Calculated properties

[r²SCAN] PdCuAu2 [#225]: reflectance (450 nm) = 52 %, reflectance (550 nm) = 60 %, reflectance (633 nm) = 64 %, reflectance (650 nm) = 64 %
[r²SCAN] La2RhGe3 [#191]: shear modulus = 51.9 GPa, Young's modulus = 130 GPa, Poisson ratio = 0.25, density = 7.24 g/cm³, hydrostatic bulk modulus = 85.9 GPa, universal anisotropy index = 0.19